InOF (indium oxyfluoride) in No. 70; DFT (r2SCAN); shear modulus μ: 64 GPa; Young's modulus E: 170 GPa
CoAl$_{3}$O$_{6}$ in No. 7; DFT (r2SCAN); shear modulus μ: 166 GPa; Young's modulus E: 410 GPa